r2SCAN run on La₃Ir₄Al₇ [C2/m, no. 12] finished: elastic constant (C46) = 5.5 GPa
r2SCAN+rVV10 run on Y4IrTeSe2 [P2/m] finished: elastic constant (C44) = 50.7 GPa, elastic constant (C55) = 40.9 GPa, elastic constant (C66) = 41.8 GPa, elastic constant (C15) = -7.4 GPa, elastic constant (C25) = 16.5 GPa, elastic constant (C35) = 6.2 GPa
r2SCAN run on Cu₃Zn₂Al₂ [R-3m, no. 166] finished: elastic constant (C11) = 202 GPa, elastic constant (C12) = 96.3 GPa, elastic constant (C13) = 62.3 GPa, elastic constant (C33) = 223 GPa, elastic constant (C44) = 47.0 GPa, elastic constant (C14) = -31.4 GPa
r2SCAN run on SrCuGa₂ [R-3m, no. 166] finished: elastic constant (C11) = 129 GPa, elastic constant (C12) = 39.2 GPa, elastic constant (C13) = 27.1 GPa, elastic constant (C33) = 87.4 GPa, elastic constant (C44) = 28.1 GPa, elastic constant (C14) = 16.4 GPa
r2SCAN+rVV10 run on Ba₂CaS₃ [Immm, no. 71] finished: elastic constant (C11) = 86.9 GPa, elastic constant (C12) = 17.6 GPa, elastic constant (C13) = 44.0 GPa, elastic constant (C22) = 108 GPa, elastic constant (C23) = 18.8 GPa, elastic constant (C33) = 91.6 GPa
r2SCAN run on K₂UTeO₇ [P2₁/c, no. 14] finished: elastic constant (C44) = 37.4 GPa, elastic constant (C55) = 13.6 GPa, elastic constant (C66) = 45.4 GPa, elastic constant (C15) = 4.0 GPa, elastic constant (C25) = 22.3 GPa, elastic constant (C35) = 25.0 GPa
r2SCAN+rVV10 run on La₇Br₁₂Cl [R-3, no. 148] finished: elastic constant (C15) = -3.9 GPa
r2SCAN run on Zr7O8N4 [P1] finished: elastic constant (C11) = 321 GPa, elastic constant (C12) = 167 GPa, elastic constant (C13) = 167 GPa, elastic constant (C22) = 324 GPa, elastic constant (C23) = 155 GPa, elastic constant (C33) = 318 GPa
r2SCAN run on Ag₂HfTeO₆ [R3, no. 146] (remark: elastically unstable) finished: elastic constant (C11) = 196 GPa, elastic constant (C12) = 125 GPa, elastic constant (C13) = 65.0 GPa, elastic constant (C33) = 93.4 GPa, elastic constant (C44) = -3.0 GPa, elastic constant (C14) = 2.9 GPa
r2SCAN run on Gd₄Al₄O₁₁ [P1, no. 1] finished: elastic constant (C44) = 146 GPa, elastic constant (C55) = 138 GPa, elastic constant (C66) = 92.9 GPa, elastic constant (C14) = 2.7 GPa, elastic constant (C15) = -2.7 GPa, elastic constant (C16) = 10.6 GPa
r2SCAN run on Sr4Pt3Ge [Pmm2] finished: elastic constant (C44) = 22.6 GPa, elastic constant (C55) = 25.5 GPa, elastic constant (C66) = 19.9 GPa
r2SCAN run on CeNi [Cmcm, no. 63] finished: elastic constant (C44) = 23.4 GPa, elastic constant (C55) = 12.7 GPa, elastic constant (C66) = 10.6 GPa
r2SCAN run on lead pyrophosphate (Pb₂P₂O₇) [P-1, no. 2] finished: elastic constant (C45) = 1.0 GPa, elastic constant (C46) = 5.0 GPa, elastic constant (C56) = -0.1 GPa
r2SCAN run on Ca3Zn2As4 [C2/m] finished: elastic constant (C46) = 6.6 GPa
r2SCAN run on Zr6ZnTe2 [P-62m] finished: elastic constant (C11) = 197 GPa, elastic constant (C12) = 88.6 GPa, elastic constant (C13) = 76.7 GPa, elastic constant (C33) = 164 GPa, elastic constant (C44) = 59.5 GPa
r2SCAN run on Y₂Ir [Pnma, no. 62] finished: elastic constant (C44) = 27.5 GPa, elastic constant (C55) = 9.5 GPa, elastic constant (C66) = 19.9 GPa